Computed values

r²SCAN+rVV10//rev-vdW-DF2 predicts that the reaction Al(CH3)2(Cp)* → Al(CH3)2* + (Cp)* on Al-terminated D023-ZrAl3(110) (remark: this method puts whole depositions too far uphill) has a reaction energy for separately adsorbed reactants and products of -0.16 eV.
rev-vdW-DF2 predicts that NH₃* + F* → NH₂* + HF* on Ir(211) predosed to 12.8 F per nm² (simulation cell of 1.09 nm² in the surface plane) (remark: not checked against measurements; the layer rearranges into a higher form than its reference, and a lower one may exist; an adsorbed state may be short-lived) has a reaction energy for separately adsorbed reactants and products of 0.60 eV.